Simulation summary

compound	symmetry	functional	result	measured
Zn3Cs2O4	Ibam	r2SCAN shifted to the HSE06 gap	static refractive index n(0) 1.87; ε_inf 3.49; refractive index n (λ = 589 nm) 1.91; optical anisotropy Δn in the long-wavelength limit 0.039; double refraction for 589 nm light 0.043; Vd 28	-
CrSeS	P-3m1	r2SCAN+rVV10 shifted to the HSE06 gap	static refractive index n(0) 4.52; ε_inf 20.4; refractive index n (λ = 589 nm) 4.27; optical anisotropy Δn in the long-wavelength limit 1.991; double refraction for 589 nm light 1.440; absorption threshold for vertical transitions at α = 1 μm⁻¹ 0.76 eV	-
CdC4N2H4Cl2	C2/m	r2SCAN+rVV10 shifted to the HSE06 gap	static refractive index n(0) 1.81; ε_inf 3.26; refractive index n (λ = 589 nm) 1.85; optical anisotropy Δn in the long-wavelength limit 0.247; double refraction for 589 nm light 0.277; Vd 27	-
Rb3SrMn2F9	P-3m1	r2SCAN+U shifted to the HSE06 gap	static refractive index n(0) 1.47; ε_inf 2.17; refractive index n (λ = 589 nm) 1.48; optical anisotropy Δn in the long-wavelength limit 0.001; double refraction for 589 nm light 0.001; Vd 83	-
GdHICl	P-3m1	r2SCAN+rVV10 shifted to the HSE06 gap	static refractive index n(0) 2.10; ε_inf 4.43; refractive index n (λ = 589 nm) 2.16; optical anisotropy Δn in the long-wavelength limit 0.058; double refraction for 589 nm light 0.067; Vd 26	-
AgSbO3	Fd-3m	r2SCAN shifted to the HSE06 gap	static refractive index n(0) 1.97; ε_inf 3.88; refractive index n (λ = 589 nm) 2.03; absorption threshold for vertical transitions at α = 1 μm⁻¹ 2.99 eV; calculated offset of the absorption onset above the band gap 0.89 eV; absorption threshold for vertical transitions at α = 10 μm⁻¹ 4.41 eV	-
Gd3Y13O24	P1	r2SCAN shifted to the HSE06 gap	static refractive index n(0) 1.90; ε_inf 3.60; refractive index n (λ = 589 nm) 1.93; optical anisotropy Δn in the long-wavelength limit 0.000; double refraction for 589 nm light 0.000; Vd 44	-
auerbakhite (MnTl2As2S5)	-	r2SCAN shifted to the HSE06 gap	static refractive index n(0) 2.64; ε_inf 7.00; refractive index n (λ = 589 nm) 2.90; optical anisotropy Δn in the long-wavelength limit 0.166; double refraction for 589 nm light 0.194; absorption threshold for vertical transitions at α = 1 μm⁻¹ 2.59 eV	-
Mo2WTe4Se2	P3m1	r2SCAN+rVV10 shifted to the HSE06 gap	static refractive index n(0) 3.79; ε_inf 14.3; refractive index n (λ = 589 nm) 4.62; optical anisotropy Δn in the long-wavelength limit 0.838; double refraction for 589 nm light 1.240; absorption threshold for vertical transitions at α = 1 μm⁻¹ 1.36 eV	-
CaGa2O4	Pbcm	r2SCAN shifted to the HSE06 gap	static refractive index n(0) 1.86; ε_inf 3.46; refractive index n (λ = 589 nm) 1.89; optical anisotropy Δn in the long-wavelength limit 0.066; double refraction for 589 nm light 0.067; Vd 38	CaGa2O4 (phase not stated): refractive index 1.778 (at 589 nm, greatest principal value)
NiZnF4	P-1	r2SCAN+U shifted to the HSE06 gap	static refractive index n(0) 1.55; ε_inf 2.40; refractive index n (λ = 589 nm) 1.56; optical anisotropy Δn in the long-wavelength limit 0.039; double refraction for 589 nm light 0.040; Vd 67	-
HfBa2O4	I4/mmm	r2SCAN shifted to the HSE06 gap	static refractive index n(0) 1.97; ε_inf 3.87; refractive index n (λ = 589 nm) 2.00; optical anisotropy Δn in the long-wavelength limit 0.038; double refraction for 589 nm light 0.041; Vd 40	-
RhCs2Br2F4	I4/mmm	r2SCAN+rVV10 shifted to the HSE06 gap	static refractive index n(0) 1.89; ε_inf 3.58; refractive index n (λ = 589 nm) 1.98; optical anisotropy Δn in the long-wavelength limit 0.446; double refraction for 589 nm light 0.613; absorption threshold for vertical transitions at α = 1 μm⁻¹ 3.37 eV	-
Na3Bi2InS6	C2/m	r2SCAN shifted to the HSE06 gap + spin-orbit coupling	static refractive index n(0) 2.81; ε_inf 7.91; refractive index n (λ = 589 nm) 3.31; optical anisotropy Δn in the long-wavelength limit 0.260; double refraction for 589 nm light 0.468; absorption threshold for vertical transitions at α = 1 μm⁻¹ 2.26 eV	-
NaRh(CO3)2	R-3	r2SCAN shifted to the HSE06 gap	static refractive index n(0) 1.95; ε_inf 3.79; refractive index n (λ = 589 nm) 2.01; optical anisotropy Δn in the long-wavelength limit 0.361; double refraction for 589 nm light 0.412; Vd 19	-
C4H4ClN3	P21/c	r2SCAN+rVV10 shifted to the HSE06 gap	static refractive index n(0) 1.77; ε_inf 3.13; refractive index n (λ = 589 nm) 1.81; optical anisotropy Δn in the long-wavelength limit 0.407; double refraction for 589 nm light 0.456; Vd 24	-